DFT results

formula	system	functional	Bader charge of the reacting O atom at the transition state [e]	Bader charge of the reacting W atom at the transition state [e]	Bader charge of the reacting F atom at the transition state [e]	Bader charge of the reacting N atom at the transition state [e]
α-cristobalite SiO<sub>2</sub>(101) with 4.9 single Si-OH groups per nm²	reaction O-WF5* + N2H4 → O-WF4(NHNH2)* + HF (co-reactant's ligand exchange; following O-H* + WF6 → O-WF5* + HF; the grafted W is bonded to one O of the surface), surface supercell of 1.63 nm²	r²SCAN+rVV10	-1.44	3.24	-0.74	-0.78